SiO2 (space group P6222), +2.4% biaxial strain in the (10-10) plane, other dimensions held | DFT (r2SCAN) | ⟨σ_∥⟩ (tension positive): 7.582 GPa